{"compound": "niobium nitride", "space_group": "P-6m2, No. 187", "system": "silicon diffusion via vacancies, N-site substitutional–vacancy pair, vacancy also on the N site", "method": "r2SCAN", "Bader charge of Si in the lowest-energy configuration [e]": -0.68, "magnetic moment of Si in the lowest-energy state [Bohr magnetons]": 0.0, "ground-state relaxation volume [Å^3]": 11.8, "shortest Si-Nb distance in the lowest-energy state [Å]": 2.34, "shortest Si-N distance in the lowest-energy state [Å]": 2.93}
{"compound": "the reaction cyclo[CCHCH(O)CHCH]* + O* → cyclo[CCCH(O)CHCH]* + OH* on Mo(321)", "method": "RPBE//rev-vdW-DF2", "remark": "not checked against measurements", "reaction energy with each species adsorbed separately [eV]": -0.31}
{"compound": "a-Ta2O5 with OH coverage of 4.7 nm⁻²", "system": "C atom (in C6H18N3Ti; bonded to 3 H and N; one of 6 alike) of the adsorbed product of the step O-H* + Ti(NMe2)4 → O-Ti(NMe2)3* + HNMe2, surface concentration Γ = 0.79 nm⁻²", "method": "r2SCAN on r2SCAN+rVV10 geometries", "remark": "one small patch, and a learned potential made the glass; the surface is metastable, as it has a lower form; the product may have lower forms", "Bader atomic charge q(C) in the electronic ground state [e]": 0.43, "C Bader charge (core-hole state, incl. hole charge) [e]": -0.73, "ΔN_Bader of the adsorbate (core-hole state minus ground state, overestimates charge transfer)": 0.14, "range (max − min) of C 1s shifts over like atoms in the initial-state approximation [eV]": 0.49}
{"compound": "zinc-blende indium phosphide", "system": "point defect As_{In}, lowest-energy structure taken separately for each charge", "method": "r2SCAN", "diagonal component of the isotropic elastic dipole tensor, P_11 = P_22 = P_33 (charge state 0, positive for lattice expansion) [eV]": 0.3}